Simulation summary

Formula; Space group; Case; Functional; Remark; Result
Al1 Ga1 S1 Se1 Te1; No. 1; -; DFT (r2SCAN); -; "density 4.187 g/cm³; mean distance to the nearest neighbour 2.362 Å; lattice constant a 6.791 Å; lattice constant b 6.922 Å; lattice constant c 6.999 Å; mean distance from S to its 2 nearest neighbours 2.257 Å"
Ca3 Lu2 Ni6 Y1; No. 65; -; DFT (r2SCAN); -; calculated band gap 0.0 eV
CaC2N2Se2; C2/c; -; GLLB-SC; -; calculated smallest direct gap 5.056 eV
ordered LaZnAl₀.₅Ga₀.₅; No. 8; -; r2SCAN+SOC; -; volume 23 Å³/atom
C1 Ge2 Sn1; No. 115; fixed SnSiGe₂ cell; DFT (r2SCAN); doubtful; mean Fermi velocity 3.065 10⁵ m/s
Ca4N2ClI; R-3m; +1.2% biaxial strain in the (11-20) plane; DFT (r2SCAN); -; lowest optical phonon at the zone centre (negative if imaginary) 60.49 cm⁻¹
Ga3 Pd2 Sr1; No. 191; -; DFT (r2SCAN); -; "resistivity from phonons at 300 K (in the basal plane) 29.32 μΩ cm; resistivity from phonons at 300 K (along c) 24.12 μΩ cm; electron-phonon coupling constant λ 0.751; electrons' mean free path at 300 K 4.777 nm"
Ni5 Sb1 Sn1; No. 123; fixed Pt₅SnSb cell; r2SCAN+SOC; -; calculated band gap 0.0 eV
Cd1 Se2 Sn2 Te1; No. 156; +3% (0001) biaxial strain; HISS+SOC; -; calculated band gap 0.5 eV
Bi2 Mg4 O1; No. 139; -; HISS+SOC; -; calculated smallest direct gap 0.729 eV
Ga3 Rh3 Ti3 V2 W1; No. 44; -; DFT (r2SCAN); -; "density of states within about 0.4 eV of the Fermi level 0.378 states/eV per atom; spin polarisation near the Fermi level -46.84 %; highest zone-centre vibration of the computed cell 290.2 cm⁻¹; largest spin moment on one atom 2.506 μB; energy of mixing from TiVRhGa and TiWRhGa in the F-43m structure -6.550 meV/atom"
Ag2ZnSiTe4; I-42m; -; r2SCAN+D3(BJ)-ATM; -; mean electron mass 0.09 m_e